| formula | symmetry | case | method | remark | E_vac − EF [eV] | expt. |
|---|---|---|---|---|---|---|
| BaNi2AsP | I4mm | (1 0 0) surface, 7.9 Å thick layer | DFT-PBEsol | - | 3.69 | - |
| SrPd2Ge2 | I4/mmm | (1 0 0) surface, 8.7 Å thick layer | DFT-PBE | - | 3.80 | - |
| FePt2Hg | P4/mmm | (1 1 0) surface, 4.1 Å thick layer | DFT (LDA) | - | 5.00 | - |
| Fe2Co | Fmmm | (0 0 1) surface, 6.0 Å thick layer | DFT-PBE | - | 4.73 | - |
| MoPI | P63mc | sheet, 4 layers | rev-vdW-DF2 | doubtful | 3.63 | - |
| TiAu2 | I4/mmm | (0 0 1) surface, 8.5 Å thick layer | AM05 | - | 4.98 | - |
| NbW3 | Cmmm | (0 1 0) surface, 4.5 Å thick layer | DFT-r2SCAN | - | 4.58 | - |
| YAl2Ge2 | P-3m1 | (11-20) surface, 4.2 Å thick layer | DFT-PBEsol | - | 3.95 | - |
| IrAl3 | P63/mmc | (11-20) surface, 6.4 Å thick layer | DFT-PBEsol | - | 4.59 | - |
| CrB-type VB | Cmcm | (0 0 1) surface, 8.9 Å thick layer | DFT (LDA) | - | 4.31 | - |
| Pb5S3Te2 | R-3m | (11-20) surface, 6.5 Å thick layer | DFT (LDA) | - | 4.41 | - |
| AlCu | C2/m | (1 0 0) surface, 11.3 Å thick layer | r2SCAN+D3(BJ) | - | 4.67 | - |
| HfZrSe2Te2 | Pm | two-dimensional crystal, 1 layer thick | PBE+D3(BJ) | - | 4.80 | - |
| CoPtGeSi | P21 | (100) surface, 14.4 Å film | DFT-PBE | - | 4.65 | - |
| TiGeSi | F222 | (1 1 0) surface, 8.5 Å thick layer | DFT-PBE | - | 4.00 | - |
| fcc La | - | (0 0 1) surface, 15.4 Å thick layer | DFT (LDA) | - | 2.97 | La (α, hexagonal, P63/mmc): work function 3.5 eV |